Crystal & Space group & Case & Method & Remark & Result \\
\hline
amorphous SiO2 bearing 4.1 OH groups per square nanometer & - & N atom (in C8H25N4Sn; bonded to 2 C and Sn; one of 2 alike) of reacted Sn(NMe2)4 (turned into C8H25N4Sn (with H from the slab, on O)), coverage 0.69 per nm² & PBEsol ΔSCF on r2SCAN+rVV10 geometries & not checked against measurements; one small patch, and a learned potential made the glass; the surface is metastable, as it has a lower form; other products may be lower & N 1s core-level shift relative to N bonded to 2 C and Sn in gas-phase Sn(NMe2)4 -0.19 eV \\
β-Si3N4 & P63/m & S on N's site, charge -3, on the N site with 3 Si at 1.73 to 1.74 Å, atom: N with 3 Si at 1.70 to 1.98 Å, 2.9 Å from the defect & PBEsol ΔSCF on r2SCAN geometries & such values missed their lab check & nitrogen 1s core-electron binding energy minus its value at the same site in the defect-free lattice -2.43 eV; N 1s core-level binding energy shift relative to the average over N sites in the perfect crystal -2.33 eV \\